[r²SCAN] 4H-SiC (P63mc), F on C's site next to Ga on Si's site, 4H polytype, charge +2, C1 symmetry: smallest bond length r(F–Si) at the defect centre = 1.860 angstrom, total spin moment m_spin = 0 μB
[PBEsol at r2SCAN's lattice] low quartz (SiO₂), F_O-V_Si, charge -2, C1 symmetry: F-Si bond distance at the defect site = 1.575 angstrom
[r2SCAN+rVV10] clean NiSi(010) surface (indexed in Pnma with b as the shortest axis), F atom (bonded to Si of the surface; one of 2 alike) of reacted octafluorocyclobutane (split into C4F6 (with no bond to the surface) and 2 × F (on Si)), coverage 0.89 per nm² (remark: the thin slab distorts; the surface is metastable, as it has a lower form; other products may be lower): r(F_ads–Si_surf) = 1.61 angstrom, vertical position with respect to the top non-H surface atom prior to adsorption = 1.6 angstrom